4H-silicon carbide, Ca on the C site, 4H, h-site C, charge +3, 1 unpaired electron, Ca off-site, no free-carrier scattering, direction-averaged; PBEsol (partly with r²SCAN force constants) + T-matrix and Boltzmann transport (remark: the same calculation in r2SCAN missed its lab check on dopants that give free carriers; the defect's scattering is probably a little low; leaves out scattering by the defect's spin or reorientation; may not be converged in the phonon mesh; rough, as its electronic state depends on the k-points); number density of defects degrading the 300 K lattice thermal conductivity by 10% 1.8e+18 cm^-3; number density of defects degrading the 300 K lattice thermal conductivity by 50% 2.8e+19 cm^-3
zinc-blende BP (F-43m), Cu on B's site, charge -2, no free-carrier scattering; r²SCAN + T-matrix and Boltzmann transport (remark: this method missed its lab check on dopants that give free carriers); number density of defects degrading the 300 K lattice thermal conductivity by 10% 1.3e+18 cm^-3; number density of defects degrading the 300 K lattice thermal conductivity by 50% 3.4e+19 cm^-3
α-gallium nitride, interstitial Al atom, q = +1, w/o free-carrier scattering, directional avg.; PBEsol (partly with r²SCAN force constants) + T-matrix and Boltzmann transport (remark: the same calculation in r2SCAN missed its lab check on dopants that give free carriers; the defect's scattering is probably a little low; rough, as an atom is too loosely held to be harmonic); number density of defects degrading the 300 K lattice thermal conductivity by 10% 3.1e+18 cm^-3; number density of defects degrading the 300 K lattice thermal conductivity by 50% 4.8e+19 cm^-3